DFT results

| formula | symmetry | case | functional | remark | result |
|---|---|---|---|---|---|
| aluminium nitride (AlN) | - | hydrogen interstitial defect, charge 0, spin 1/2, about C3v symmetry, nucleus: Al with 4 N at 1.88 to 1.90 Å, 3.96 Å from the atom with the most spin, mean of 3 alike | DD-PBE0 on HSE06 geometries | this charge is never the stable one; the isotropic part lacks core polarization | isotropic component of the aluminum-27 hyperfine interaction 28.0 MHz; axial hyperfine coupling constant b of ²⁷Al with A∥ = a + 2b 2.73 MHz |
| alpha-quartz silicon(IV) oxide | - | fluorine-for-oxygen substitution neighboring a carbon-for-silicon substitution, lowest-energy configuration for each charge state | DFT (r2SCAN) | not checked against measurements | relaxation volume ΔV_rel of the 0 charge state -2.4 Å³ |
| hafnium zirconate (HfZrO₄) | Pc | vacant oxygen site neighboring a magnesium-for-hafnium substitution, 0 charge state, polar o-phase, Hf and Zr ordered on alternate (001) planes, O site with O–Hf = 2.04–2.13 Å (×2) and O–Zr = 2.17 Å (×1) | DFT (r2SCAN) | - | Bader charge on a single Zr atom at 5.5 Å from the defect centre 2.67 e |
| α-aluminum(III) oxide | - | bismuth-for-aluminum substitution | hybrid DFT (HSE06) | spin-orbit coupling matters here, and is left out; a charge may not be stable; the host's gap may be too narrow | (0/−1) defect level above the top of the valence band 7.03 eV; (0/−1) defect level below the bottom of the conduction band 1.08 eV; (−1/−2) defect level above the top of the valence band 7.21 eV; (−1/−2) defect level below the bottom of the conduction band 0.90 eV |
| indium gallium zinc oxide (InGaZnO₄) | P2/m | vacant oxygen site neighboring a magnesium-for-zinc substitution, ordered-cation cell, O site, neighbours 3 In + 1 Zn, d_avg = 2.12 Å, M = 1 μB (q = +1), M = 0 μB (q = 0), metastable at q = 0 | HISS + one-dimensional multiphonon theory with HSE06 coupling | one charge is never the lowest (negative U); the pair isn't bound at some charges; near or past the s-wave limit, so it only shows fast capture; such values missed their lab check badly, and real capture can be far faster | direct multiphonon-emission cross section for conduction-band electron capture at 300 K, q = +1 2.8e-12 cm² |
| cobalt monoaluminide (CoAl) | Pm3̄m | unsupported 2.96-nm-thick nanosheet with (100) faces, made, conduction along [011] at 300 K, 21 layers of atoms, each face ending in aluminum | r2SCAN on rescaled PBEsol geometries | not checked against measurements; a lower magnetic state may have been missed | ballistic Landauer conductance per width 16.3 G₀/nm; G_ballistic/A 0.425 ×10¹⁵ S/m²; ballistic conductance per unit area relative to bulk 1.12; CRTA conductivity divided by the bulk value at identical τ 1.12; majority-spin fraction of the ballistic conductance 71 % |
| gaseous MnH(CO)4 | - | name: tetracarbonylhydridomanganese | ωB97X-D3(BJ) | - | Hirshfeld charge on Mn 0.04 e; Hirshfeld charge on H -0.07 e; least positive Hirshfeld partial charge among the CO ligands -0.01 e; highest q_Hirshfeld among the carbonyl ligands 0.02 e |
| Mo(110), with half a layer of O in threefold hollows (2×1) | - | surface O atom (bonded to 3 Mo, and to Si of the adsorbate; 0.3 Å above the adsorbate-free surface's top heavy atom) beside reacted Si(nPr)Cl3 (split into C3H7Cl2Si (on O) and Cl (on Mo)), coverage 0.89 per nm² | PBEsol ΔSCF on r2SCAN+rVV10 geometries | its lab check passed, but had no case like this; other products may be lower | O 1s BE (vs. EF, one-point calibration to experiment) 531.92 eV |
| W (110), bare | - | reaction MoOF4 → MoF4* + O* at a full inhibitor layer of acetylacetone (enol) (bound by Hacac → C5H7O2* + ½ H2; 2.7 per nm²), less one molecule per cell,, 1.48 nm² supercell | r2SCAN+rVV10 | - | reacting Mo···O separation at the transition state 2.28 Å; reacting Mo···W separation at the transition state 2.43 Å; reacting O···W separation at the transition state 2.02 Å |
| Cl(ads) on bare p(2×2) Ge(100) with buckled Ge–Ge dimers | - | surface coverage 0.78 /nm² | r2SCAN+rVV10 | this method missed its lab check | adsorption energy (negative if bound) -3.42 eV; adsorption energy referenced to half a gas-phase Cl₂ molecule -2.11 eV |
| amorphous HfO2 with 6.7 OH per nm² | - | reaction AlMe3 → AlMe2* + Me* (AlMe3 = trimethylaluminium), 1.19 nm² cell | rev-vdW-DF2//r2SCAN+rVV10 | r2SCAN+rVV10 missed its lab check on barriers; one patch of a glass that a learned potential made | barrier height measured from the adsorbed state 0.58 eV; apparent activation energy relative to the separated reactants -0.79 eV |
| gas-phase reaction Al(CH3CH(CH2)CH3)2(acac) → Al(CH3CH(CH2)CH3)(acac) + CH3CH(CH2)CH3 | - | acac: acetylacetonate | r2SCAN+rVV10//PBE0-D3(BJ) | not checked against measurements | enthalpy of reaction at 298 K 287.1 kJ mol⁻¹ |
| amorphous In-Ga-Zn-O (In:Ga:Zn = 5:1:6) | - | Zn atom (bonded to 4 O; 2.37 Å from the defect) at an O vacancy (charge 0; the missing O was bonded to 1 In and 3 Zn; nearest metals In at 1.5 Å, Zn at 1.5 Å, Zn at 2.4 Å, Zn at 2.9 Å and In at 3.5 Å) | HSE06 on r2SCAN geometries | such values missed their lab check; a learned potential made the glass; it may ionize in a larger cell | ⁶⁷Zn quadrupolar coupling constant C_Q 29.1 MHz |
| gas-phase reaction BMe2(OtBu) → BMe2(OH) + Me2C=CH2 | - | - | PBE0-D3(BJ) | not checked against measurements | ΔH‡ (298 K), one step 219.4 kJ mol⁻¹; activation entropy ΔS‡ at T = 298 K and p = 1 bar for a single step 24 J/(mol K) |
| Li interstitial in a-SrTiO₃ | - | electron chemical potential at midgap | DD-PBE0 on r2SCAN geometries | not checked against measurements; a learned potential made the glass | lowest-energy charge state 1 e |
| addition channel of the gas-phase MoO₂I₂ + SiH₄ reaction leading to Mo(SiH₃O)(OH)I₂ | - | - | ωB97M-V//ωB97X-D3(BJ) | - | Eckart tunnelling factor κ for the highest singlet-path TS at 100 °C 6.2; Eckart tunnelling factor κ for the highest singlet-path TS at 200 °C 2.6; Eckart tunnelling factor κ for the highest singlet-path TS at 300 °C 1.9; Eckart tunnelling factor κ for the highest singlet-path TS at 400 °C 1.5 |
| gas-phase dissociative electron attachment e⁻ + ZrCl3(NHtBu) → ZrCl2(NHtBu)⁻ + Cl | - | - | PBE0-D3(BJ)//ωB97X-D3(BJ) | not checked against measurements | 0 K thermochemical limit for the reaction 4.29 eV |
| NbF₅⁻ formation from gaseous NbF₅(AsH₃) by electron-induced dipolar dissociation with loss of AsH₃⁺ | - | - | PBE0-D3(BJ)//ωB97X-D3(BJ) | not checked against measurements | 0 K thermochemical limit for the reaction 8.26 eV |
| Al(CH3)Cp adsorbed on Al-terminated Al3Ti(110) | - | - | rev-vdW-DF2 | - | smallest bond length between Al of the adsorbate and Ti of the surface 2.71 Å; shortest aluminum-aluminum bond from adsorbate to surface 2.76 Å; smallest bond length between C of the adsorbate and Al of the surface 2.40 Å; longest Al–C bond in the adsorbed species 2.52 Å; maximum C-C bond length within the adsorbate 1.44 Å |
| Cl on O's site in amorphous In-Ga-Zn oxide (In:Ga:Zn = 3:2:1) | - | at an O site originally bonded to Ga at 1.97 Å, In at 2.12 Å, In at 2.19 Å, In at 2.22 Å | DFT (r2SCAN) | a learned potential made the glass; not checked against measurements; one site in one model | (+1/−1) defect level below the bottom of the conduction band -1.32 eV |
| aqueous-phase reaction between SiH₂(NH₂)(NHSiH₃) and H₂O forming SiH₂(OH)(NH₂) and SiH₃(NH₂) | - | in pure water, 1 M undissociated molecules, continuum solvation only | ωB97M-V/SMD//B3LYP-D4 | checked against only a few measurements | reaction free energy at 25 °C -39.9 kJ mol⁻¹; ΔrE (electronic) -24.2 kJ mol⁻¹ |
| Ru(0001)-(2×2) with 0.25 ML of O in hcp sites | - | surface Ru atom (bonded to H and 9 Ru, and to 2 B of the adsorbate; 1.1 Å below the adsorbate-free surface's top heavy atom) beside reacted B2H6 (split into B2H5 (on Ru) and H (on Ru)), at a coverage of 0.99/nm² | r2SCAN+rVV10 | other products may be lower | length of the Ru–H bond 1.78 Å; minimum Ru–Ru bond length 2.65 Å; upper end of the Ru–Ru bond-length range 2.75 Å; substrate–adsorbate bond distance d(Ru–B) 2.18 Å |
| splitting of adsorbed cyclo[CH(SiH₃)CHCHCHCH] into surface-bound cyclopentadienyl and SiH₃ on the silicon-terminated (210) face of TiSi (lattice constants b < c < a) | - | - | optB88-vdW//rev-vdW-DF2 | not checked against measurements | reaction energy for separately adsorbed reactants and products -0.63 eV |
| gas-phase dissociative ionization e⁻ + HfCl(OMe)3 → Hf(OMe)3⁺ + Cl + 2 e⁻ | - | - | r2SCAN-D4//ωB97X-D3(BJ) | not checked against measurements | 0 K thermochemical limit for the reaction 11.37 eV |